With DFT (r2SCAN), we obtain for ordered Hf0.5Zr0.5NiSn [No. 6] an electron DOS effective mass of 1.7 m0, an electron effective density of states (Nc) at 300 K of 5.5e+19 cm^-3, an energy of the next conduction band above the lowest one of 0.00 eV, a hole mass of 0.82 m0, a mh* (DOS) of 2.9 m0 and a hole effective density of states (Nv) at 300 K of 1.3e+20 cm^-3.